We ran LDA on In4BiSb3 [P-43m] and found that its formation energy referenced to the F-43m phases of InSb and InBi is 3.729 meV per atom.